First-principles data

Crystal, Space group, Case, Theory, Remark, Result
α-Al2O3, R-3c, "F on O's site next to a vacancy of Al, charge -1, spin 1/2, about C1 symmetry, nucleus: O with 4 Al at 1.86 to 2.08 Å, 2.3 Å from the atom with the most spin", HSE06 hybrid DFT, -, l = 1 component of the spin population in the atom's PAW sphere 0.110 electrons
α-cristobalite SiO2(101) with 4.9 single silanols per nm², -, "reaction In-O-H* + HfCl4 → In-O-HfCl3* + HCl (next cycle's ligand exchange; following O-H* + InMe3 → O-InMe2* + CH4 and then O-InMe2* + H2O → O-InMe(OH)* + CH4 and then O-InMe(OH)* + H2O → O-In(OH)2* + CH4; the grafted In is bonded to one O and one OH of the surface), 1.63 nm² cell", transition-state theory on rev-vdW-DF2//r²SCAN+rVV10, r2SCAN+rVV10 missed its lab check on barriers; the products lie above the transition state, "log10 k (s⁻¹) for barrier crossing from the adsorbed state, 100 °C -0.7; log10 k (s⁻¹) for barrier crossing from the adsorbed state, 200 °C 2.3; log10 k (s⁻¹) for barrier crossing from the adsorbed state, 300 °C 4.3; log10 k (s⁻¹) for barrier crossing from the adsorbed state, 400 °C 5.7"